* a-Ga2O3, Ga atom (bonded to 5 O; 3.19 Å from the defect) at an O vacancy holding one H (charge +1; as H on metal; the missing O was bonded to 3 Ga; nearest metals Ga at 1.9 Å, Ga at 2.1 Å, Ga at 2.1 Å, Ga at 3.0 Å and Ga at 3.2 Å): r²SCAN (remark: such values missed their lab check; a learned potential made the glass) ⁷¹Ga quadrupole coupling constant (C_Q) 17.0 MHz, electric field gradient asymmetry parameter 0.18
* Ge substituting for Al at the Σ3 (111)[1-10] symmetric tilt grain boundary in NiAl with the CsCl structure, A = 0.57 nm² per solute: r²SCAN (remark: not checked against measurements; the fracture surfaces are metastable) solute-induced change in the work of separation per solute atom in the Rice-Wang model, lowest-energy site on either fracture surface (negative = embrittling) -0.93 eV, ΔW_sep per unit area with the solute on its preferred fracture surface, at the most stable site -0.26 J/m², fracture-surface segregation energy, lowest over the sites of both surfaces, relative to substitutional solute in bulk NiAl (negative = attractive) -1.26 eV
* NO adsorbed on Ir(100), 1.19 nm² of surface per periodic cell: rev-vdW-DF2 E_ads per adsorbate at 0.8 nm⁻² (average, negative = bound) -2.60 eV, E_ads per adsorbate at 3.4 nm⁻² (average, negative = bound) -2.62 eV, E_ads per adsorbate at 5.0 nm⁻² (average, negative = bound) -2.59 eV, E_ads per adsorbate at 6.7 nm⁻² (average, negative = bound) -2.57 eV, E_ads per adsorbate at 8.4 nm⁻² (average, negative = bound) -2.53 eV, E_ads per adsorbate at 10.1 nm⁻² (average, negative = bound) -2.49 eV
* CH3 on the Al-terminated (110) surface of Al3Ti precovered with 10.7 C/nm², 1.4 nm² of surface per periodic cell: rev-vdW-DF2 (remark: the surface itself rearranges; the layer rearranges into a lower form than its reference; the layer has a lower arrangement that the search missed; may include a further rebuilding of the surface) total net Bader charge summed over the adsorbate atoms -0.74 e, change in work function due to adsorption 0.14 eV, highest unscaled harmonic adsorbate frequency ω_max 3004 cm^-1
* Ca grain-boundary diffusion in fcc Rh along the Σ5 (210)[001] symmetric tilt boundary: r²SCAN (remark: this method missed its lab check) activation energy for migration of the Ca–vacancy pair on Rh sites along [001] 2.80 eV, activation energy for migration of the Ca–vacancy pair on Rh sites along [1-20] 3.22 eV
* a-Al2O3 (7.2 OH/nm²), C atom (bonded to 3 H and O; C-O 1.47 Å; one of 2 alike) of intact adsorbed SiPh(OMe)3, 0.45 nm⁻² coverage: HSE06 ΔSCF on r2SCAN+rVV10 geometries (remark: not checked against measurements; one small patch, and a learned potential made the glass; the surface is metastable, as it has a lower form) core-level C 1s binding-energy shift relative to C bonded to 3 H and O in gaseous SiPh(OMe)3 0.01 eV
* gaseous SiCl2(SH), name: dichloro(sulfanyl)silicon: binary-encounter-Bethe (BEB) theory on G0W0 levels//ωB97X-D3(BJ) (remark: this method missed its lab check) maximum total ionisation cross section by electron impact 14.1 Å²
* amorphous phase of InGaZnO4 (3 K/ps quench), O atom (bonded to 1 In, 1 Ga and 2 Zn; 2.80 Å from the defect) at interstitial H (charge +1; as a hydroxyl; nearest metals Ga at 2.3 Å, Ga at 2.6 Å, In at 2.8 Å, Zn at 2.9 Å and In at 3.0 Å): LAK on r2SCAN geometries (remark: such values missed their lab check; a learned potential made the glass; includes a lasting rearrangement of the glass) ¹⁷O QCC (C_Q) 3.01 MHz
* GeTe (space group R3m), polar rhombohedral structure, in uniaxial strain normal to (11-20), lateral lattice held: GGA-PBEsol true tensile stress at 1.2% strain 1.25 GPa, true tensile stress at 3% strain 2.92 GPa
* CdTe (F-43m) with Li on 1.56% of the Cd sites (2.3×10²⁰ cm⁻³), periodic array of neutral dopants, at the undoped r2SCAN+rVV10 lattice: r²SCAN (remark: the same calculation in HSE06 missed its lab check) change in conductivity effective mass on including SOC (pristine host, rigid-band model, same hole density) 2 %
* HfSSe on HfS2 with the S plane at the interface (S-Hf-Se upward), midway between AbC AcB and AbC BaC stacking, stacking listed bottom to top, anions in uppercase, layers strained to a common in-plane lattice constant: optB86b-vdW (remark: not checked against measurements) potential step (top vacuum minus bottom vacuum) 6.7 mV
* gallium(III) nitride (space group P6_3mc), recoiling N atom, WZ, 4 bonds to Ga, 192-atom cell, 0 K, knock-on ≈3° off [11-20], 38° from head-on with a bonded atom, impact parameter b = 0.2 Å to N 3.2 Å ahead, E_PKA = 15.7 eV, single run: r2SCAN molecular dynamics potential energy relative to the perfect crystal at 293.84 fs 11.20 eV
* a-InZnO (In:Zn = 2:1), In atom (bonded to 6 O; 3.84 Å from the defect) at interstitial H (charge +1; as a hydroxyl; nearest metals Zn at 2.3 Å, In at 2.6 Å, In at 2.7 Å, In at 2.7 Å and In at 2.8 Å): r²SCAN (remark: not checked against measurements; a learned potential made the glass; the structure isn't a minimum in HSE06; without the cell's charged background, about 0.2 eV higher per unit of positive charge; with the core hole its sign may differ) initial-state ΔBE(In 1s) vs. the In mean in the defect-free film 0.25 eV, In 1s binding energy shift in the initial-state approximation, relative to the same atom without the defect 0.06 eV
* a-In–Ga–Zn–O with cation ratio In:Ga:Zn = 3:1:1, O atom (bonded to 2 In and 1 Ga at 1.85 to 2.12 Å), defect-free, melt-quenched sample 7: HSE06 on r2SCAN geometries (remark: such values missed their lab check; a learned potential made the glass) ¹⁷O QCC (C_Q) 4.42 MHz
* IrSi (space group Pnma), Ga migration by the interstitial mechanism, axes b < a < c: optB86b-vdW on r2SCAN geometries (remark: not checked against measurements) activation energy for migration in the [010] direction 0.47 eV, barrier to migration parallel to the (100) plane 1.07 eV, migration barrier in all three dimensions 1.38 eV, solution energy at the highest saddle point, relative to bulk Ga 2.43 eV, energy of the true interstitial relative to the lowest-energy configuration, in which it occupies a host site 0.35 eV, interstitial migration energy Em along a path that never takes a substitutional site 1.30 eV
* α-quartz silicon dioxide (space group P3_221), P-S pair (P_Si–S_O), charge 0, spin 1/2, about C1 symmetry, nucleus: O with 1 P at 1.59 Å and 1 Si at 1.64 Å, 1.59 Å from the atom with the most spin: HSE (remark: this charge is never the stable one) isotropic ¹⁷O HFCC -10.6 MHz, anisotropic ¹⁷O hyperfine coupling constant b (A∥ = a + 2b) -2.90 MHz, ¹⁷O quadrupolar coupling constant CQ -7.41 MHz, asymmetry parameter η 0.13, Voronoi atomic spin population ρ 0.014 electrons, atomic s spin population ρs (PAW sphere) 0.001 electrons
* LaCl3 surface with (10-10) orientation, ligand transfer Cl* + Zn(C2H5)2 → C2H5* + ZnCl(C2H5), which hands C2H5 to a top La atom (originally bonded to 8 Cl), simulation cell with a 1.96 nm² cross-section parallel to the surface: transition-state theory on RPBE//r2SCAN+rVV10 (remark: r2SCAN+rVV10 missed its lab check on barriers; a lower path may exist) log10 of the rate per vacant site in s⁻¹ for barrier crossing from the gas phase, 1 Torr and 150 °C -16.3, log10 of the rate per vacant site in s⁻¹ for barrier crossing from the gas phase, 1 Torr and 250 °C -13.1, log10 of the rate per vacant site in s⁻¹ for barrier crossing from the gas phase, 1 Torr and 350 °C -10.8
* bare Ru(0001), band of the symmetric Ru-O stretch of O bonded to three Ru (the higher in wavenumber of 2 such; one mode per cell) at the reacting site after the step RuO4 → RuO3* + O*, 1.0 nm² cell: r2SCAN+rVV10 (remark: not checked against measurements; the product may have lower forms) absolute IR intensity A per cell (E-field perpendicular to the surface) 1.8 km/mol
* a-In–Ga–Zn–O with cation ratio In:Ga:Zn = 2:1:2, Zn atom (neighbours O at 1.90, 1.94 and 2.06 Å; H at 1.60 Å; nearest metal Ga at 2.93 Å; 1.6 Å from the defect) at interstitial H (charge -1; as H on metal; nearest metals Zn at 1.6 Å, Ga at 1.8 Å, In at 2.8 Å, In at 3.1 Å and In at 3.3 Å): LAK on r2SCAN geometries (remark: such values missed their lab check; a learned potential made the glass; usually not the lowest form at this charge; the sign means little, as η is near 1) ⁶⁷Zn quadrupole coupling C_Q (eQV_zz/h) -21.8 MHz, electric field gradient asymmetry parameter 0.95
* LaF3 surface with (0001) orientation, ligand transfer F* + BF2Cl → Cl* + BF3, which hands Cl to a top La atom (originally bonded to 9 F), simulation cell with a 1.33 nm² cross-section parallel to the surface: RPBE//r2SCAN+rVV10 (remark: r2SCAN+rVV10 missed its lab check on barriers; a higher saddle may lie on the way; a lower path may exist) activation energy from the adsorbed state 0.14 eV, apparent activation barrier relative to the separated reactants -0.18 eV, activation energy of the reverse reaction, measured from the adsorbed products 0.20 eV
* Y-substituted cubic SrTiO3 (Pm-3m) ([Y] = 1.0×10²¹ cm⁻³, 6.25% of Sr sites), non-SOC calculation, ordered array of neutral impurities, host at its undoped r2SCAN lattice constants: HSE06 on r2SCAN geometries (remark: this method missed its lab check; forms that distort the whole host were lower) Fermi energy referenced to the VBM 3.555 eV, optical effective mass of electrons m*_opt 0.691 m₀, bare plasma frequency ωp 1.45 eV
* As-doped InP (F-43m, 6.1×10²⁰ cm⁻³, 3.12% of P sites substituted), neutral dopants in a periodic supercell, lattice constants fixed at the undoped r2SCAN+rVV10 values, without SOC: HSE06 on r2SCAN geometries (remark: not checked against measurements) M_rms·V_cell for dopant scattering of electrons (q = 0.93 Å⁻¹, states 0.90 eV from Ec) 13 eV Å³
* monoclinic hafnia, F-In pair (F_O–In_Hf), O site surrounded by 3 Hf atoms averaging 2.08 Å away, m_tot(q = -1) = 1 μB, m_tot(q = -2) = 0 μB: HISS (remark: one charge is never the lowest (negative U); it has rearranged away from the named sites; one vibration describes it poorly; the host also self-traps holes; such values missed their lab check) free-to-bound emission linewidth at 0 K (hole capture in charge state -2) 0.46 eV
* titanium monocarbide (space group Fm-3m), Fe dopant on a C site (Fe_C): r²SCAN QTAIM atomic charge q(Fe) -0.41 e, local magnetic moment on Fe 1.46 μ_B, relaxation volume 10.6 Å3, closest Fe-Ti contact 2.12 Å, closest Fe-C contact 2.22 Å